Calculated properties

CH3* on Si-terminated C54-TiSi2(111) with 3.7 preadsorbed N(CH3)2* per nm², 1.36 nm² cell
functional: optB88-vdW//rev-vdW-DF2
remark: the same calculation in rev-vdW-DF2 missed its lab check on clean surfaces
adsorption energy (negative if bound): -1.97 eV
change in adsorption energy from the clean surface (positive if weaker): 0.14 eV

AlEt3 adsorbed on bare β-Si3N4(0001), coverage 0.67 per nm², intact
functional: r2SCAN+rVV10
remark: not checked against measurements; counts from the monomer, though the vapour can be largely dimers; the surface is metastable, as it has a lower form; at best metastable, as a reacted form is lower in r2SCAN+rVV10
adsorption energy (negative if bound): -4.34 eV

Ni(Me-amd)2 adsorbed on Ni/Si-terminated NiSi(111) precovered with 3.9 CH3 per nm², 1.54 nm² cell, Me-amd: N,N'-dimethylacetamidinate
functional: RPBE//rev-vdW-DF2
remark: the same calculation in rev-vdW-DF2 missed its lab check on clean surfaces; the layer rearranges into a higher form than its reference, and a lower one may exist
adsorption energy (negative if bound): -0.08 eV
change in adsorption energy from the clean surface (positive if weaker): 2.28 eV

IrF6 adsorbed on Ir(211) precovered with 5.5 H per nm², 1.09 nm² cell
functional: optB88-vdW//rev-vdW-DF2
remark: the same calculation in rev-vdW-DF2 missed its lab check on clean surfaces
adsorption energy (negative if bound): -2.27 eV